DFT-PBEsol run on α-cristobalite SiO2(101) with a single-silanol density of 4.9 nm⁻², band of the Si-O stretch of OH bonded to Si (mixed with the motion of the slab's own bonds; the higher in wavenumber of 2 such; one mode per cell) at the reacting site before the step O-HfCl3* + H2O → O-HfCl2(OH)* + HCl (earlier: HfCl4 binds at O-H and loses Cl as HCl), computational cell 1.6 nm² in area finished: mean length of the stretching bonds = 1.619 Å
r2SCAN on HSE06 geometries run on m-ZrO2, carbon–scandium defect pair (CO–ScZr), charge 0, spin 1/2, on the O site with 3 Zr at a mean 2.09 Å, about C1 symmetry, nucleus: O with 3 Zr at 2.15 to 2.25 Å and 1 Sc at 2.21 Å, 2.66 Å from the atom with the most spin (remark: this charge is never the stable one) finished: quadrupole coupling eQVzz/h of ¹⁷O = 0.78 MHz, net spin on the atom (in its Voronoi cell) = 0.043 electrons
rev-vdW-DF2 run on single substitutional Pd impurity in the surface plane of Rh(110) finished: height of Pd above the clean surface's top atoms = 0.11 Å, displacement of Pd from the lattice site = 0.11 Å, distance from Pd to the nearest Rh = 2.69 Å, Bader charge of Pd = -0.11 e, largest displacement of a host atom = 0.03 Å
rev-vdW-DF2 run on Hf(NH3)Cl* → Hf(NH2)Cl* + H* on Hf/N-terminated HfN(100) (remark: this method missed its lab check; the barrier may be too low, as DFT didn't follow the whole path) finished: activation barrier from the adsorbed reactant = 0.29 eV
PBEsol on HSE06 geometries run on Ge, carbon-vacancy complex (CGe–VGe), at the measured lattice, charge -1, spin 1/2, about Cs symmetry, nucleus: Ge with 1 C at 1.99 Å and 3 Ge at 2.48 to 2.51 Å, 1.99 Å from the atom with the most spin, mean of 3 alike (remark: sensitive to the k-mesh; the isotropic part lacks core polarization) finished: isotropic ⁷³Ge hyperfine coupling a = 5.55 MHz, axial ⁷³Ge hyperfine coupling b (A∥ = a + 2b) = -0.04 MHz
PBE0-D3(BJ)/SMD//B3LYP-D4 run on aqueous cleavage of the Si-O bond of Si(CH3)2-O in the ring Si(CH3)2O(SiH2O)2 (a cluster model of a low-k organosilicate) by HF with H3O⁺, 3 additional explicit water molecules, 1 M preassociated etchant, direct pathway without adduct formation (remark: this method missed its lab check) finished: Gibbs energy of the reactant complex relative to the separated reactants (25 °C) = 30.6 kJ/mol, Gibbs energy of the transition state relative to the separated reactants (Si-F forms, Si-O breaks and 3 H transfers, 25 °C) = 88.3 kJ/mol, Gibbs energy of the product complex relative to the separated reactants (25 °C) = 0.4 kJ/mol
DFT-PBEsol run on a single W adatom on Al(111) with Si in a quarter of its top layer (remark: the same calculation in r2SCAN+rVV10 missed its lab check on metal adatoms; the adatom is metastable, as it's lower once it enters or rearranges the surface; the added element's arrangement is assumed) finished: adsorption energy from the free atom (negative if bound) = -6.159 eV
DFT (LDA) run on Mg+Mo co-substituted HfO2 with the tetragonal P42/nmc structure (cation-site fractions: 3.12% Mg, 3.12% Mo), fully relaxed, single Hf30MgMoO64 SQS (remark: not checked against measurements) finished: theoretical band gap (counting any defect levels) = 2.21 eV
DFT-r2SCAN run on amorphous In-Ga oxide (In:Ga = 2:1), O atom (bonded to 3 In and 1 Ga; 2.73 Å from the defect) at an O vacancy (charge 0; the missing O was bonded to 3 In; nearest metals In at 1.7 Å, In at 2.0 Å, In at 2.2 Å, In at 3.2 Å and In at 3.3 Å) (remark: such values missed their lab check; a learned potential made the glass) finished: quadrupole coupling C_Q of ¹⁷O = 2.23 MHz, field-gradient asymmetry η = 0.84
DFT-r2SCAN run on low-density amorphous InGaZnO4 (4.75 g/cm³), Ga atom (bonded to 4 O; 3.68 Å from the defect) at an O vacancy holding one H (charge -1; as H on metal; the missing O was bonded to 2 In, 1 Ga and 1 Zn; nearest metals In at 1.7 Å, Ga at 2.0 Å, In at 2.4 Å, Zn at 2.7 Å and Zn at 3.4 Å) (remark: not checked against measurements; a learned potential made the glass; it may ionize in a larger cell; metals trap two of the electrons, and in HSE06 such forms are almost never as stable as charge +1; without the cell's charged background, about 0.2 eV higher per unit of positive charge; with the core hole its sign may differ) finished: initial-state Ga 1s binding-energy shift (relative to its element's mean in the defect-free film) = 0.14 eV, initial-state Ga 1s binding-energy shift (relative to the same atom without the defect) = 0.04 eV
rev-vdW-DF2 run on splitting of surface-bound CH3CH2I into surface-bound CH3CHI and H on the iridium (111) surface already carrying 1.9 ethylcyclopentadienyl ligands per square nanometer, slab area 1.61 × 10⁻¹⁴ cm² per cell (remark: this method missed its lab check on clean surfaces' barriers; a reactant or product has no intact minimum; the clean surface's cell may differ in width) finished: energy of the transition state less that on the clean surface, both relative to the gas = 0.47 eV
DFT-HSE06 run on ordered AlSb0.125As0.875 (space group No. 216), calcium atom occupying an aluminum lattice site (CaAl), ordered alloy, 16e site, CN = 4 (As), mean bond 2.48 Å finished: distance from the Ca atom to its nearest neighbour, As (charge 0) = 2.78 Å, displacement of the Ca atom from the lattice site (charge 0) = 0.20 Å, distance from the Ca atom to its nearest neighbour, As (charge -1) = 2.75 Å, displacement of the Ca atom from the lattice site (charge -1) = 0.03 Å
transition-state theory with Eckart tunneling on PBE0-D3(BJ)//ωB97X-D3(BJ) run on gas-phase oxidative addition WCp2 + CH3OH → WH(CH3O)Cp2 (remark: the same calculation in ωB97M-V missed its lab check on rates; needs a change of spin, so may be far slower; another path, which needs no crossing of spins, may set the rate; may be far slower at low pressure; strong spin-orbit coupling is left out) finished: log10 of the rate constant in cm³ molecule⁻¹ s⁻¹ (100 °C, singlet path, high-pressure limit) = -17.6, log10 of the rate constant in cm³ molecule⁻¹ s⁻¹ (200 °C, singlet path, high-pressure limit) = -17.1, log10 of the rate constant in cm³ molecule⁻¹ s⁻¹ (300 °C, singlet path, high-pressure limit) = -16.6, log10 of the rate constant in cm³ molecule⁻¹ s⁻¹ (400 °C, singlet path, high-pressure limit) = -16.3
DFT-HSE06 run on α-Al2O3 (space group R-3c), Ni on Al's site, charge -1, spin 1, about C3 symmetry, nucleus: Al with 6 O at 1.83 to 2.01 Å, 2.76 Å from the atom with the most spin, mean of 3 alike (remark: the isotropic part lacks core polarization) finished: principal ²⁷Al hyperfine value (smallest in size) = 0.27 MHz, principal ²⁷Al hyperfine value (middle in size) = -2.29 MHz, principal ²⁷Al hyperfine value (largest in size) = -2.37 MHz
PBEsol ΔSCF on r2SCAN+rVV10 geometries run on TiN(100) (clean surface), C atom (in C2H5; bonded to 3 H and C) of the adsorbed product of the step GaEt3 → GaEt2* + Et*, coverage 0.86 × 10¹⁴ cm⁻² (remark: its lab check passed, but had no case like this; the product may have lower forms) finished: core-level C 1s binding energy (from the Fermi level, calibrated to one measured line) = 285.01 eV
r2SCAN+rVV10 on r2SCAN geometries run on La atom inserted into amorphous ZrSiO4, electron chemical potential at midgap (remark: not checked against measurements; a learned potential made the glass) finished: most stable charge state = 3 e
DFT (LDA) run on bilayer of GaSe-type GaInSe2 (Se-Ga-In-Se from the bottom) on GaSe-type GaInSe2 (Se-In-Ga-Se from the bottom) in AbbA BccB stacking, sites labeled bottom to top, uppercase for anions and lowercase for cations (remark: not checked against measurements) finished: valence band maximum relative to the vacuum above = -5.862 eV, conduction band minimum relative to the vacuum above = -4.764 eV
r2SCAN+rVV10 run on TiO2:Dy,Ta (rutile, 1 Dy_Ti + 1 Ta_Ti in 16 f.u.), minimum-energy configuration among those examined, no residual stress, sp. gr. Cm, rutile parent-cell axes (a ≤ b) (remark: this method missed its lab check; the rutile cell can't hold a distortion that may lower it; functionals disagree on how polar it is; the cell is polar, so this may be a frozen ferroelectric's response; undoped rutile TiO2 comes out much too soft) finished: soft-mode frequency along a = 28 cm-1, soft-mode frequency along b = 28 cm-1, soft-mode frequency along c = 63 cm-1, soft-mode share of the ionic permittivity along a = 0.42, soft-mode share of the ionic permittivity along b = 0.42, soft-mode share of the ionic permittivity along c = 0.12
DFT-HSE06 run on hafnon (HfSiO4), fluorine–lanthanum defect pair (FO–LaHf), charge -1, spin 1/2, about Cs symmetry, nucleus: O with 1 Si at 1.65 Å and 2 Hf at 2.08 to 2.27 Å, 1.65 Å from the atom with the most spin, mean of 2 alike (remark: this charge is never the stable one) finished: net p spin on the atom (in its PAW sphere) = 0.036 electrons
DFT-r2SCAN run on amorphous In-Ga-Zn-O (In:Ga:Zn = 5:1:6), O atom (bonded to 2 In and 1 Zn; 3.04 Å from the defect) at interstitial H (charge -1; as H on metal; nearest metals In at 1.8 Å, Ga at 2.2 Å, Zn at 2.6 Å, Zn at 2.7 Å and Ga at 2.9 Å) (remark: not checked against measurements; a learned potential made the glass; usually not the lowest form at this charge; without the cell's charged background, about 0.2 eV higher per unit of positive charge; with the core hole its sign may differ) finished: initial-state O 1s binding-energy shift (relative to its element's mean in the defect-free film) = -0.12 eV, initial-state O 1s binding-energy shift (relative to the same atom without the defect) = -0.18 eV
DFT-r2SCAN run on a-GaZnO (Ga:Zn = 1:2), Zn atom (bonded to 4 O; 2.72 Å from the defect) at an O vacancy holding two H (charge +2; as one H on metal and a hydroxyl; the missing O was bonded to 2 Ga and 1 Zn; nearest metals Ga at 1.9 Å, Ga at 1.9 Å, Ga at 2.9 Å, Zn at 3.0 Å and Zn at 3.3 Å) (remark: such values missed their lab check; a learned potential made the glass) finished: quadrupole coupling C_Q of ⁶⁷Zn = 17.0 MHz, field-gradient asymmetry η = 0.81
DFT-r2SCAN run on a-InGaO (In:Ga = 1:5), O atom (bonded to 1 In and 2 Ga; 3.96 Å from the defect) at an O vacancy holding one H (charge -1; as H on metal; the missing O was bonded to 1 In and 2 Ga; nearest metals Ga at 1.7 Å, In at 1.9 Å, Ga at 2.1 Å, Ga at 3.1 Å and Ga at 3.6 Å) (remark: such values missed their lab check; a learned potential made the glass; metals trap two of the electrons, and in HSE06 such forms are almost never as stable as charge +1) finished: quadrupole coupling C_Q of ¹⁷O = 4.48 MHz, field-gradient asymmetry η = 0.27
RPBE molecular dynamics run on Si(100)-(2×1) with H-saturated dimers (1 H on each dimer Si), one impact of a neutral 15 eV Ar atom, normal incidence (polar angle 0°), aim point 0.1 Å from the centre of the widest inter-atomic gap at the top, impact parameters 1.91 Å to Si 1.2 Å below the top and 0.15 Å to Si 2.5 Å below the top, slab temperature 0 K (remark: not checked against measurements; one trajectory, not a mean) finished: greatest depth of the Ar (below the host's highest atom, negative above it) = 1.22 Å, greatest recoil energy of any of the slab's atoms = 3.01 eV
ωB97X-D3(BJ) run on post-reaction complex of the silylation NbBr5 + Si2Cl6 → Nb(SiCl3)Br4 + SiBrCl3 in the gas phase, total electron spin 0 finished: Si-Br distance (bond that the reaction forms) = 2.19 Å, Si-Br Mayer bond order (bond that the reaction forms) = 1.18
HSE06 ΔSCF on r2SCAN+rVV10 geometries run on fluorinated monoclinic HfO2(001) surface with 7.6 bridging F atoms per nm², surface Hf atom (bonded to 4 O and 2 F, and to N of the adsorbate; 1.0 Å below the adsorbate-free surface's top heavy atom) beside intact adsorbed NH3, coverage 0.95 × 10¹⁴ cm⁻² (remark: its lab check passed, but had no case like this; one of several forms of this termination; the surface is metastable, as it has a lower form; less sure for a transition metal in a compound) finished: core-level Hf 4f7/2 binding-energy shift (relative to the substrate's own line) = 0.04 eV
DFT-r2SCAN run on cubic diamond (C), selenium-vacancy complex (SeC–VC), minimum-energy geometry along the jump path (remark: depends on the cell's size; a rival form or path lies close; this method missed its lab check) finished: relaxation volume (charge 0) = 5.2 Å³
PBEsol on r2SCAN geometries run on TiRu (space group No. 221), gallium atom occupying a ruthenium lattice site (GaRu) (remark: not checked against measurements) finished: solution energy (against bulk Ga and bulk Ru) = 0.89 eV
PBEsol on rescaled r2SCAN geometries run on RuSi (space group Pm-3m), free-standing 2.27 nm thick (110) film, 11 atomic layers finished: density of states at the Fermi level = 0.216 states/(eV atom)
DFT-r2SCAN run on B on Si's site near the interface of pseudomorphic Si0.75Ge0.25 on Si(001), 0.7 Å from interface 1 on the Si0.75Ge0.25 side (remark: one site in one model; shallow levels aren't counted) finished: stable charge across the gap of Si0.75Ge0.25 = -1 e
DFT-r2SCAN run on Ti (space group No. 194), germanium on the titanium sublattice at the γus configuration for (10-10) slip by 1/3[-12-10] (remark: this method probably overstates the magnetism) finished: magnetic moment of Ge (on the site nearest the fault plane) = 0.01 μB, magnetic moment of Ge (far from the fault) = 0.00 μB
HSE06 on r2SCAN geometries run on amorphous In-Ga-Zn-O (In:Ga:Zn = 2:3:1), O atom (bonded to 2 In, 1 Ga and 1 Zn; 2.67 Å from the defect) at interstitial H (charge -1; as a hydroxyl; nearest metals Ga at 2.1 Å, Ga at 2.3 Å, In at 2.4 Å, Zn at 2.7 Å and Zn at 3.2 Å) (remark: such values missed their lab check; a learned potential made the glass; the structure isn't a minimum in HSE06; metals trap two of the electrons, and in HSE06 such forms are almost never as stable as charge +1) finished: quadrupole coupling C_Q of ¹⁷O = 3.59 MHz
PBEsol on r2SCAN+rVV10 geometries run on perovskite BaTiO3 with 1 K for Ba and 1 Nb for Ti in 8 formula units, one quasi-random cell, stress-free, space group Cm, pseudocubic axes a ≤ b ≤ c (remark: this method missed its lab check) finished: optical permittivity along a = 5.90, optical permittivity along b = 5.90, optical permittivity along c = 5.84